Calculated properties

Formula, Space group, Functional, Result
cubic NbVF6, "Fm-3m, #225", DFT-r2SCAN, largest atom-resolved magnetic moment 2.10 μ_B; J_s 0.00 T
CrMnRuIn, F-43m, DFT-r2SCAN, ρ_calc 8.57 g/cm3; ΔE vs. competing phases 87 meV/atom; E_coh 3.92 eV/atom; DOS at the Fermi level 0.42 per eV per atom
hexagonal LuPt2B, "P6_222, #180", DFT-PBE, volume per atom 16.1 Å^3/atom
ZrPtAl, P-62c, DFT-r2SCAN, E_form -1.14 eV/atom
tetragonal KNaNbOF5, "P4/nmm, #129", r2SCAN+rVV10, shear modulus μ 13 GPa; modulus of elasticity 36 GPa
tetragonal barium tetrafluoroborate, "P422, #89", DFT-r2SCAN, net magnetic moment μ 0.00 μB/atom
Na2ICl3, C2/m, DFT-HSE06, calculated VBM–CBM gap 2.59 eV
orthorhombic Ta3Os5, "Cmmm, #65", DFT-PBE, E_form -0.21 eV/atom
tetragonal Sr2Eu2Sb2O, "I4/mmm, #139", r2SCAN+rVV10, E_form -1.87 eV/atom
tetragonal La2Ti2Sb2O3, "I4/mmm, #139", DFT-r2SCAN, ρ_calc 6.27 g/cm3; E_coh 5.88 eV/atom; DOS at the Fermi level 0.247 per eV per atom
orthorhombic CdZnAs4, "F222, #22", DFT-r2SCAN, ρ_calc 5.65 g/cm3; E_coh 2.49 eV/atom
trigonal RbCd2Bi2, "P-3m1, #164", DFT (LDA), E_form -0.15 eV/atom